Simulation summary

Crystal, Symmetry, Theory, Density of states within about 0.4 eV of the Fermi energy [states/eV per atom]
Nb6AlSn, Pm-3, HSE, 0.859
Ca-Ga-Sn compound CaGa2Sn, Pnma, HISS, 0.199
lanthanum antimonide (La2Sb), Pnma, r2SCAN+SOC, 1.031
Zn4In4GaGe3, P1, HSE, 0.313